Calculated properties

With scalar-relativistic CCSD(T), we obtain for a pair of neutral S and Hf atoms in vacuum (lowest electronic state found, relative to the separate atoms) (remark: not checked against measurements; lacks spin-orbit coupling, which matters here) an E$_{int}$ at R = 1.8 Å of -3.058 eV and an E$_{int}$ at R = 2 Å of -5.697 eV.
With scalar-relativistic Hartree-Fock, we obtain for a pair of neutral S and Ba atoms in vacuum (lowest electronic state found, relative to the separate atoms) (remark: not checked against measurements) an E$_{int}$ at R = 0.6 Å of 933.1 eV, an E$_{int}$ at R = 0.7 Å of 566.9 eV, an E$_{int}$ at R = 0.8 Å of 368.0 eV, an E$_{int}$ at R = 0.9 Å of 251.3 eV, an E$_{int}$ at R = 1 Å of 174.2 eV and an E$_{int}$ at R = 1.1 Å of 121.1 eV.
With scalar-relativistic Hartree-Fock, we obtain for a pair of neutral Rb and Nb atoms in vacuum (lowest electronic state found, relative to the separate atoms) (remark: not checked against measurements) an E$_{int}$ at R = 2.2 Å of 3.240 eV, an E$_{int}$ at R = 2.4 Å of 1.978 eV, an E$_{int}$ at R = 2.6 Å of 1.300 eV and an E$_{int}$ at R = 2.8 Å of 0.851 eV.
Calculations on a pair of neutral Rb and Ba atoms in vacuum (lowest electronic state found, relative to the separate atoms) with scalar-relativistic ωB97M-V (remark: not checked against measurements) yield an E$_{int}$ at R = 2.4 Å of 3.778 eV, an E$_{int}$ at R = 2.6 Å of 2.358 eV, an E$_{int}$ at R = 2.8 Å of 1.579 eV, an E$_{int}$ at R = 3 Å of 1.125 eV, an E$_{int}$ at R = 3.25 Å of 0.783 eV and an E$_{int}$ at R = 3.5 Å of 0.460 eV.